First-principles data

Compound; Space group; Case; Theory; N(E) within ~0.2 eV of E_F [states/eV per atom]; Average electron speed at the Fermi level [10⁵ m/s]
HfInZnZr; P4mm; constrained to the HfTiZnIn lattice; hybrid DFT (HSE06); 0.681; 3.582